cubic RhRu3 [No. 221] by LDA → lowest optical-branch frequency at the BZ center (negative for an imaginary mode) 141.5 cm^-1
2H-CuYO2, at 3 GPa by PBE (remark: doubtful) → mh* (harmonic average over directions) 1.698 m_e
monoclinic AgLi5Cl6 [No. 12], -1% biaxial strain in the (010) plane by PET-OMAD-S+D3(BJ) (machine-learned potential) → atomic volume 16 Å^3/atom
tetragonal HgNa2O2 [No. 139], +2.4% biaxial strain in the (001) plane by PBE (remark: doubtful) → mh* (harmonic average over directions) 1.973 m_e
monoclinic Zn4Cd2S3Te3 [No. 8], +2% biaxial strain in the (001) plane by r2SCAN → maximum distance from Te to its first-shell neighbors 2.828 Å, relative change in the (001) interplanar spacing -2.123 %
orthorhombic Fe4Sm3Si4 [No. 71] by PBE → formation enthalpy -0.5 eV/atom
tetragonal PdPt2Ti [No. 99] by MACE-MPA-0 (machine-learned potential) → formation enthalpy -0.5 eV/atom
cubic CoSi (cobalt monosilicide) [No. 221], on the lattice of RuSi by PBE → mean nearest-neighbour (NN) spacing 2.543 Å, Co-site bond length averaged over the 8 nearest neighbours 2.543 Å
WFe [Cmmm], -1.2% biaxial strain in the (001) plane by PBEsol → electronic DOS in a window of about ±0.4 eV centered on the Fermi energy 0.814 states/eV per atom, maximum local spin moment 1.892 μB, strain energy 6.542 meV per atom, half-trace of the in-plane stress tensor (compression negative) -6.578 GPa
LaAlSi [I41md], +2% biaxial strain in the (001) plane by PBE → lowest optical-branch frequency at the BZ center (negative for an imaginary mode) 102.6 cm^-1
cubic AlCd2O4 [No. 227] by PBE → formation enthalpy -1.4 eV/atom
cubic strontium tin oxide [No. 221], at 2.5 GPa by HSE06@PBE → calculated band gap 3.3 eV [experiment: SrSnO3 (perovskite, Pnma) at ambient pressure: optical gap = 4.06 eV]